α-germanium, (S_Ge–B_Ge) defect complex, trigonal C_3v center with net charge +1, cell parameters taken from experiment; PBEsol; mean B–Ge distance over 3 neighbors of the defect B atom in a 64-site cell with one k-point: 2.073 angstrom; mean S–Ge distance over 3 neighbors of the defect S atom in a 64-site cell with one k-point: 2.426 angstrom
amorphous In-Zn oxide (In:Zn = 1:2), O atom (bonded to 1 In and 3 Zn at 1.91 to 2.12 Å) (the lower in coupling of 2 such), defect-free, quenched sample 7; r2SCAN (remark: such values missed their lab check; a learned potential made the glass); nuclear quadrupole coupling constant C_Q of ¹⁷O: 2.90 MHz; electric-field-gradient (EFG) asymmetry η: 0.64
unsupported (101) thin film of I41/amd anatase TiO2 with a thickness of 6 metal-atom layers, p(2×1), clean surfaces, 1 Ba on Ti sites plus 1 O vacancy per 39 Å², dopants one cation layer below the surface; r2SCAN on r2SCAN+rVV10 geometries (remark: the same calculation in r2SCAN+rVV10 missed its lab check); energy change on moving Ba out of the middle of the film, negative if favorable: -0.584 eV per Ba
wurtzite AlN (space group P63mc), Y on Al's site next to Zr on Al's site, in its lowest form at each charge; HSE06 (remark: not checked against measurements); thermodynamic transition level ε(+1/0) relative to the valence band maximum at a hydrostatic volumetric strain of -1.5%: 4.353 eV; thermodynamic transition level ε(+1/0) relative to the valence band maximum at a hydrostatic volumetric strain of +1.5%: 4.316 eV; CTL (+1/0) referenced to the valence band edge, -2% in-plane biaxial strain on (001): 4.644 eV; CTL (+1/0) referenced to the valence band edge, +2% in-plane biaxial strain on (001): 4.031 eV; (+1/0) charge transition level above the VBM at -1% strain under uniaxial stress along [100], most favorable defect orientation: 4.385 eV; (+1/0) charge transition level above the VBM at +1% strain under uniaxial stress along [100], most favorable defect orientation: 4.259 eV
N substituting for O near the a-HfO2/a-InGaZn4O7 interface, site in the amorphous InGaZn4O7 film, 4.0 Å off interface 2, bonds to 1 gallium and 2 zinc; HSE06 (remark: one site in one model; this method missed its lab check); a_iso (14N, atom with the most spin, q = 0): 29.2 MHz
reaction Ru(Me-amd)2(CO)2* → Ru(Me-amd)2(CO)* + CO* on Ru(0001) precovered with 15.7 Zn per nm², 1.59 nm² cell, Me-amd: N,N'-dimethylacetamidinate; rev-vdW-DF2; Ru-C bond length in the transition state (breaking bond): 2.24 angstrom; transition-state imaginary-mode wavenumber with immobile slab atoms, sign dropped: 48 cm^-1; net charge on the adsorbate at the saddle point (Bader partitioning): -0.50 e; zero-point energy correction to the forward activation energy: -0.02 eV
am-InGaZnO4, Zn atom (neighbours O at 1.96, 2.12 and 2.15 Å; H at 1.78 Å; nearest metal Zn at 2.51 Å; 1.56 Å from the defect) at an O vacancy holding one H (charge -1; as H on metal; the missing O was bonded to 1 Ga and 3 Zn; nearest metals Zn at 1.6 Å, Zn at 1.8 Å, Ga at 1.9 Å, Zn at 2.0 Å and In at 3.4 Å); r2SCAN (remark: such values missed their lab check; a learned potential made the glass; metals trap two of the electrons, and in HSE06 such forms are almost never as stable as charge +1); nuclear quadrupole coupling constant C_Q of ⁶⁷Zn: 7.5 MHz; electric-field-gradient (EFG) asymmetry η: 0.52
amorphous Ga-Zn oxide (Ga:Zn = 2:1), O atom (bonded to 2 Ga and 1 Zn at 1.84 to 1.97 Å) (the lower in coupling of 2 such), defect-free, quenched sample 6; HSE06 on r2SCAN geometries (remark: such values missed their lab check; a learned potential made the glass); nuclear quadrupole coupling constant C_Q of ¹⁷O: 5.28 MHz
interstitial B at the coincidence interface of tetragonal MoSi2(110) with TiN(001), one solute per 1.06 nm² of interface, lattice-matched at 6:12 surface cells with a 1.7° twist, mismatch strain of 2.7% and -3.8% taken up by TiN; RPBE (remark: the same calculation in r2SCAN missed its lab check; an idealized interface, with no sites tried inside the TiN); effect of solute on work of separation, per solute atom, Rice-Wang (positive = cohesion-enhancing, negative = embrittling), TiN-side fracture surface carrying the solute: 2.30 eV
hydroxylated rutile SnO2(110) at terminal and bridging OH coverages of 4.7 and 4.7 per nm², reaction O-In(NMe2)2* + H2O → O-In(NMe2)(OH)* + HNMe2 (co-reactant's ligand exchange; following O-H* + In(NMe2)3 → O-In(NMe2)2* + HNMe2; the grafted In is bonded to one O and one OH of the surface), 1.29 nm² surface cell; r2SCAN+rVV10 (remark: sensitive to the slab's thickness; the starting fragment isn't quite the equation's); formed In-O bond length in the final state (FS): 1.99 angstrom
near-interfacial V_O in an amorphous La2O3/SiO2 bilayer, both layers amorphous, at a depth of 6.0 Å in amorphous SiO2 from interface 1; HISS (remark: one site in one model; a metastable level in HSE06; the same calculation in HSE06 missed its lab check); thermodynamic charge-state transition energy (+2/+1) measured from the valence band top of amorphous La2O3: 1.08 eV; thermodynamic charge-state transition energy (+1/0) measured from the valence band top of amorphous La2O3: 0.35 eV; thermodynamic charge-state transition energy (-1/-2) measured from the valence band top of amorphous La2O3: 4.98 eV
unsupported 6-cation-layer HfO2 (001) slab cleaved from the tetragonal P42/nmc phase, Miller indices referred to a 3.6 × 3.6 × 5.2 Å cell, 1 NH3 adsorbed per 25 Å² surface cell on each side; one-shot HSE06 on r2SCAN+rVV10 orbitals and geometries (remark: not checked against measurements; the film left that phase as it relaxed, and what it became depends on the search; sensitive to the arrangement of H; the k-mesh can miss a band edge); ionization energy averaged over both surfaces: 6.04 eV